DFT results

Calculations on Y2V2Ge2C (I4/mmm) with r²SCAN yield a C11 of 242 GPa, a C12 of 60.5 GPa, a C13 of 37.8 GPa, a C33 of 220 GPa, a C44 of 60.9 GPa and a C66 of 103 GPa.
With r²SCAN, we obtain for HfNiAu intermetallic (I4mm, tetragonal) an ε_2^inter(0.5 eV) of 1.6, an ε_2^inter(0.75 eV) of 6.9, an ε_2^inter(1 eV) of 19, an ε_2^inter(1.25 eV) of 13, an ε_2^inter(1.5 eV) of 9.4 and an ε_2^inter(2 eV) of 14.
Calculations on Ce2PdCuSb4 (P-4m2) with r2SCAN+rVV10 yield a n(Ce 5d) per atom summed over filled states of 2.4, a centre of gravity of the occupied Ce 5d states with respect to the Fermi energy of -2.70 eV, a n(Ce 4f) per atom summed over filled states of 1.1, a centre of gravity of the occupied Ce 4f states with respect to the Fermi energy of -0.51 eV, a n(Pd 4d) per atom summed over filled states of 9.3 and a centre of gravity of the occupied Pd 4d states with respect to the Fermi energy of -3.23 eV.
With HSE, we obtain for the silver rhenium fluoride AgReF6 (R-3, rhombohedral) a calculated band gap of 1.66 eV.